Simulation summary

A slab cut parallel to the (001) plane of molybdenum disilicide (~8 Å thick, outermost Si replaced by Al) was studied in GGA-PBE, where its workfunction equals 3.44 eV.

Within DFT-LDA, the (11-20) surface plane of ordered In0.5Ga0.5As0.5Sb0.5 [R3m, rhombohedral] (8.5 Å thick) is found to have an EA of 4.19 eV.